bixbyite In2O3 (Ia-3), Zn on In's site next to Zn on In's site, charge -1, spin 1/2, on the In site with 6 O at a mean 2.18 Å and the In site with 6 O at a mean 2.19 Å, about C1 symmetry, nucleus: In with 6 O at 2.13 to 2.25 Å, 2.25 Å from the atom with the most spin; PBEsol on HSE06 geometries (remark: this charge is never the stable one); indium-115 quadrupole coupling constant eQV_zz/h 136 MHz; atomic spin population (Voronoi partitioning) -0.002 electrons
indium gallium zinc oxide (InGaZnO4) (No. 10), complex of Li at the Zn position and a F interstitial defect, Ga and Zn ordered in rows, charge -1, spin 1/2, about C1 symmetry, nucleus: In with 6 O at 2.14 to 2.23 Å, 5.04 Å from the atom with the most spin; r2SCAN on HSE06 geometries (remark: the sign means little, as η is near 1); indium-115 quadrupole coupling constant eQV_zz/h -147 MHz
baddeleyite-type HfO2, complex of In at the Hf position and In at the Hf position, charge -1, spin 1/2, about C1 symmetry, nucleus: In with 7 O at 2.11 to 2.31 Å, part of the defect, 2.19 Å from the atom with the most spin, mean of 2 alike; r2SCAN on HSE06 geometries (remark: this charge is never the stable one); indium-115 quadrupole coupling constant eQV_zz/h 93.5 MHz; atomic spin population (Voronoi partitioning) -0.004 electrons
gallium nitride (GaN), complex of In at the Ga position and a vacancy on the N sublattice, charge +2, spin 1/2, about Cs symmetry, nucleus: In with 3 N at 2.10 to 2.11 Å, part of the defect and with the most spin; DD-PBE0 on HSE06 geometries; indium-115 quadrupole coupling constant eQV_zz/h 389 MHz; atomic spin population (Voronoi partitioning) 0.240 electrons